Cl6Cs2CuFe (space group Imm2) / r2SCAN / net magnetic moment μ 0.00 Bohr magnetons per atom
AgBiI6Rb2 (space group P-3) / r2SCAN+rVV10 / net magnetic moment μ 0.00 Bohr magnetons per atom
AlF6MgTl (space group Imma) / PBE / net magnetic moment μ 0.00 Bohr magnetons per atom
CrCO3 (space group C2/m) / r2SCAN+U / net magnetic moment μ 0.00 Bohr magnetons per atom
BiCo2O6Sr (space group C2) / r2SCAN / net magnetic moment μ 0.00 Bohr magnetons per atom
SrRu2As2 (space group I4/mmm) / r2SCAN+rVV10 / net magnetic moment μ 0.00 Bohr magnetons per atom
Si2Sm4Tl3 (space group Cmmm) / PBEsol (remark: 4f moments left out) / net magnetic moment μ 0.00 Bohr magnetons per atom
vanadium monoxide (space group C2/m) / r2SCAN+U / net magnetic moment μ 0.00 Bohr magnetons per atom
AcKO6Ti2 (space group R3m) / r2SCAN+rVV10 / net magnetic moment μ 0.00 Bohr magnetons per atom
Ag2BaSiTe4 (space group I-42m) / r2SCAN+rVV10 / net magnetic moment μ 0.00 Bohr magnetons per atom
Sr2TiO4 (space group Pnma) / r2SCANh / net magnetic moment μ 0.00 Bohr magnetons per atom
NdPd2Au (space group P4/mmm) / r2SCAN (remark: 4f moments left out) / net magnetic moment μ 0.00 Bohr magnetons per atom